Computed values

Formula	Space group	Case	Functional	Remark	Result
Zn2SeTe	I-42d, tetragonal	-	DFT (r2SCAN)	-	atomic volume 25.5 Å^3/atom
Pb2ZnO2I2	C2/m, monoclinic	-	DFT (LDA)	without LO-TO splitting	ω_max(Γ) 544 cm⁻¹
Ta2CoAl3	R-3m	-	hybrid DFT (HSE06)	-	bulk modulus K 188 GPa
Li2BaSiS4	I-42m, tetragonal	at the lattice parameters of Li2RaSiS4	HISS	-	calculated smallest direct gap 4.172 eV
Mo3Zn	Pm-3n	-	mBEEF	-	formation energy from the elements 0.05 eV per atom
KRbCl2F2	Cmcm	-	DFT (LDA)	doubtful: it includes the strain energy of another functional's geometry	ΔE_mix vs. I4/mmm RbClF and I4/mmm KClF 6.244 meV atom⁻¹
Al2SbBi	P-4m2	-	DFT (LDA)	-	Γ-point frequency of the computational cell's topmost phonon branch 336.0 cm⁻¹
SrPb5Se6	C2/m, monoclinic	at a pressure of 1.5 GPa	hybrid DFT (HSE06)	-	lattice parameter along the a axis 7.513 angstrom; lattice parameter b 13.01 angstrom; length of lattice vector c 7.515 angstrom; crystallographic density Dx 7.659 g cm⁻³; mean nearest-neighbor separation 3.064 angstrom; average distance from the Se site to its 6 nearest neighbors 3.067 angstrom